DFT results

PET-MAD-S 1.6 (machine-learned potential) run on tetragonal MoGeSi (space group No. 107), neutral Cᵢ, 27-atom simulation cell, with respect to the elemental phases finished: E_form = 3.76 eV
DFT (LDA) run on monoclinic Ga₄AlAs₅ (space group No. 8), neutral Vac_Ga (site 1 of 4), 30-atom simulation cell, with respect to the elemental phases finished: E_form = 3.45 eV
MACE-MPA-0 (machine-learned potential) run on tetragonal FeTe (space group No. 129), neutral Vac_Te, 32-atom simulation cell, Te-rich chemical potentials (remark: doubtful: it includes the strain energy of another functional's geometry) finished: E_form = 1.73 eV
DFT-r2SCAN run on cubic ScN, neutral Vac_Sc, 32-atom simulation cell, Sc-rich chemical potentials finished: E_form = 10.15 eV
MACE-MPA-0 (machine-learned potential) run on cubic SrSiO₃ (space group No. 221), neutral Oᵢ, 40-atom simulation cell, with respect to the elemental phases finished: E_form = 3.16 eV
DFT (LDA) run on rhombohedral SiGe (space group No. 160), neutral Ge_Si (next to 1 Ge and 3 Si), biaxial ε∥ = +2.4% in (0001) ({111} in cubic indices), 32 atoms/cell, Si-rich chemical potentials finished: E_form = -0.14 eV
MS2 run on hexagonal LiIO₃, neutral Vac_Li, 30-atom simulation cell, with respect to the elemental phases (remark: doubtful: it includes the strain energy of another functional's geometry) finished: E_form = 5.22 eV
vdW-DF-cx run on trigonal Hf₄S₂Se₃Te₃ (space group No. 156), neutral Vac_Te (site 3 of 3), 36-atom simulation cell, with respect to the elemental phases (remark: doubtful: it includes the strain energy of another functional's geometry) finished: E_form = 2.87 eV
DFT (LDA) run on tetragonal GeSi₅N₈ (space group No. 82), neutral Vac_N (next to 1 Ge and 2 Si), 28-atom simulation cell, with respect to the elemental phases (remark: doubtful: it includes the strain energy of another functional's geometry) finished: E_form = 4.70 eV
DFT-r2SCAN run on Ga6N5P (space group P3m1), neutral Ga vacancy (site 6 of 6), 36-atom cell, from the pure elements finished: E_form = 5.03 eV
DFT (LDA) run on NbW3S4Se4 (space group P3m1), neutral Se vacancy (site 3 of 4), 36-atom cell, from the pure elements (remark: doubtful: it includes the strain energy of another functional's geometry) finished: E_form = 3.30 eV
DFT-PBE run on rhombohedral LiMgH₃ (space group No. 161), neutral Mg_Li, 70-atom simulation cell, with respect to the elemental phases finished: E_form = 2.21 eV
DFT-r2SCAN run on baddeleyite-type HfO₂, neutral Vac_O (4-fold site), 24-atom simulation cell, O-rich chemical potentials (remark: doubtful: it includes the strain energy of another functional's geometry) finished: E_form = 6.98 eV
SevenNet-0 (machine-learned potential) run on Al4PSbAs2 (space group I-4), neutral Sb-on-P antisite, 32-atom cell, from the pure elements finished: E_form = 1.02 eV
revPBE run on trigonal Ga₂AlAsSb₂ (space group No. 156), neutral Al_As, 24-atom simulation cell, with respect to the elemental phases (remark: doubtful: it includes the strain energy of another functional's geometry) finished: E_form = 2.10 eV
DFT-PBE run on orthorhombic In₂Al₂P₃As (space group No. 38), neutral In_Al (next to 4 P), 32-atom simulation cell, with respect to the elemental phases finished: E_form = 0.67 eV
SevenNet-0 (machine-learned potential) run on hexagonal SnGe₃ (space group No. 186), neutral Ge_Sn, 32-atom simulation cell, Sn-rich chemical potentials finished: E_form = -0.12 eV
AM05 run on InAs (space group P3m1), neutral As vacancy, under +2% of biaxial strain in the (0001) plane, 36-atom cell, In-rich (remark: doubtful: it includes the strain energy of another functional's geometry) finished: E_form = 1.93 eV
DFT-PBEsol run on Pb₃Si₂C₃, neutral Vac_C (site 2 of 3) in a sheet, 32-atom simulation cell, with respect to the elemental phases (remark: doubtful: it includes the strain energy of another functional's geometry) finished: E_form = -1.97 eV
revPBE+D3(BJ) run on HgSiCSe, neutral Si_Se in a sheet, +1.5% in-plane biaxial strain, 36-atom supercell, referenced to the pure elements (remark: doubtful: it includes the strain energy of another functional's geometry) finished: E_form = 0.57 eV
MS2 run on Ga5InAs6 (space group P3m1), neutral Li interstitial, 36-atom cell, from the pure elements (remark: doubtful: it includes the strain energy of another functional's geometry) finished: E_form = 0.27 eV
PET-OMAD-S (machine-learned potential) run on GaAl11 (space group Amm2), neutral Ga-on-Al antisite (site 8 of 8), 36-atom cell, Ga-rich finished: E_form = 0.04 eV
DFT-PBEsol run on monoclinic W₃Mo₂N₅ (space group No. 8), neutral Vac_Mo (site 1 of 2), 30-atom simulation cell, with respect to the elemental phases finished: E_form = -1.10 eV
DFT (LDA) run on orthorhombic NiCu₂ (space group No. 71), neutral Vac_Cu, 27-atom simulation cell, Cu-rich chemical potentials (remark: doubtful: it includes the strain energy of another functional's geometry) finished: E_form = 1.83 eV